r²SCAN+rVV10 gives Co2Al2Te5 (space group P6_3/mmc, hexagonal) (remark: the magnetic order is undecided) a total magnetic moment per atom of 0.27 μB per atom. r2SCAN meta-GGA predicts that In2Zr9N9 (space group I4/mmm, tetragonal) has a total magnetic moment per atom of 0.00 μB per atom. r²SCAN+rVV10 predicts that NaSi3As3 (space group P6_3/m, hexagonal) has a total magnetic moment per atom of 0.00 μB per atom. r2SCAN meta-GGA predicts that OsSi2P4 (space group Cm, monoclinic) has a total magnetic moment per atom of 0.00 μB per atom. r2SCAN meta-GGA gives TiAu2Al5 (space group Pmma) a total magnetic moment per atom of 0.00 μB per atom. r2SCAN meta-GGA predicts that CsSc8Ge2S8 (space group P2/m, monoclinic) has a total magnetic moment per atom of 0.00 μB per atom. r²SCAN+rVV10 predicts that B2SeS (space group R3m, rhombohedral) has a total magnetic moment per atom of 0.00 μB per atom. r²SCAN+rVV10 gives MgZnO2 (space group R-3m) a total magnetic moment per atom of 0.00 μB per atom. r2SCAN meta-GGA predicts that ZnAl4 (space group R-3m, rhombohedral) has a total magnetic moment per atom of 0.00 μB per atom. r²SCAN+rVV10 gives CoSc2AsI2 (space group P3m1) a total magnetic moment per atom of 0.00 μB per atom. r2SCAN meta-GGA predicts that MoPt5Si (space group P4/mmm, tetragonal) has a total magnetic moment per atom of 0.24 μB per atom. r2SCAN meta-GGA predicts that Dy3YSe6 (space group R-3, rhombohedral) (remark: 4f moments left out) has a total magnetic moment per atom of 0.00 μB per atom. r²SCAN+rVV10 predicts that PbTe (space group P63/mmc) has a total magnetic moment per atom of 0.00 μB per atom. r2SCAN meta-GGA predicts that NbMoC (space group P4/nmm) has a total magnetic moment per atom of 0.00 μB per atom. r²SCAN+rVV10 gives Tl(OH)F2 (space group R3m) a total magnetic moment per atom of 0.00 μB per atom. r²SCAN+rVV10 gives V3O6(AsO4) (space group P-4m2, tetragonal) a total magnetic moment per atom of 0.00 μB per atom.